Crystal & Symmetry & Theory & Softest optical mode frequency at q = 0 (negative if unstable) [cm-1] \\
\hline
ScSbO4 & P21/c & MACE-MPA-0 (machine-learned potential) & 120.4 \\
Co$_{2}$CaSi$_{2}$N & I4/mmm & PET-OMat-S (machine-learned potential) & 145.8 \\
Sc$_{4}$S & R-3m & PET-MAD-S 1.6 (machine-learned potential) & 82.18 \\
CdPb$_{2}$STe$_{2}$ & P-3m1 & PET-MAD-S 1.6 (machine-learned potential) & 39.42 \\
CdBa$_{2}$P$_{2}$ & Cmc2$_{1}$ & PET-OMAD-S (machine-learned potential) & 60.22 \\
ZnRh$_{5}$Mo$_{4}$ & P4/mmm & PBEsol & 64.00 \\
PbRa$_{2}$TeO$_{6}$ & Fm-3m & PET-MAD-S 1.6 (machine-learned potential) & -75.97 \\
BiGaTe$_{2}$ & R-3m & PET-MAD-S 1.6 (machine-learned potential) & 52.73 \\
In$_{2}$Mg$_{4}$N & I4$_{1}$/amd & PBEsol & 66.75 \\
Mg3PtPd2Ga3 & P-62m & PBEsol & 81.15 \\
ordered In$_{0.2}$Ga$_{0.8}$Sb & I-4 & PBEsol & 59.10 \\
CaSr$_{2}$P$_{4}$ & Fdd2 & MACE-MPA-0 (machine-learned potential) & 59.84 \\